Calculated properties

formula & space group & system & method & remark & change in total magnetic moment [Bohr magnetons] \\
\hline
zirconium tantalum carbide Zr$_4$Ta$_2$C$_5$ & C2/m, #12 & neutral vacancy on the tantalum sublattice, Ta-rich & r2SCAN & ends as Zr on Ta's site beside a vacancy of Zr & 0.0 \\
SiC & P63mc & neutral C vacancy, site 2b at 1/3 2/3 0.36, C-rich & r2SCAN & - & 0.0 \\
intermetallic Nb$_8$Mn & I4/mmm, #139 & neutral vacancy on the niobium sublattice, site 8i at 0.33 0 0, Nb-rich & r2SCAN & ends as Mn on Nb's site beside a vacancy of Mn & -3.2 \\
barium copper antimonide BaCuSb & P6$_3$/mmc, #194 & neutral vacancy on the antimony sublattice, Sb-rich & r²SCAN+rVV10 & ends as Cu on Sb's site beside a vacancy of Cu & 0.0 \\
intermetallic LaPd$_2$In & P6$_3$/mmc, #194 & neutral vacancy on the indium sublattice, In-rich & r2SCAN & ends as Pd on In's site beside a vacancy of Pd & 0.0 \\
intermetallic Sc$_5$Rh$_2$In$_4$ & Pbam, #55 & neutral vacancy on the indium sublattice, site 4h at 0.2 0.57 0.5, In-rich & r2SCAN & ends as Rh on In's site beside a vacancy of Rh & 0.0 \\
ordered Hf$_{0.5}$Ti$_{1.5}$P & I4mm, #107 & neutral vacancy on the hafnium sublattice, Hf-rich & r2SCAN & ends as Ti on Hf's site beside a vacancy of Ti & 0.3 \\
AgScP2S6 & P-31c & neutral Sc vacancy, Sc-rich & r²SCAN+rVV10 & ends as Ag on Sc's site beside a vacancy of Ag & 1 \\
Pt2Si3 & P63/mmc & neutral Pt vacancy, Pt-rich & r2SCAN & ends as Si on Pt's site beside a vacancy of Si & 0.0 \\
intermetallic YPt$_4$In$_4$ & P6$_3$/mmc, #194 & neutral vacancy on the yttrium sublattice, Y-rich & r2SCAN & ends as In on Y's site, 4.9 Å from a vacancy of In & 0.0 \\
Ba3Zn5In2O11 & F-43m & neutral In vacancy, In-rich & r2SCAN & ends as Zn on In's site beside a vacancy of Zn & 3 \\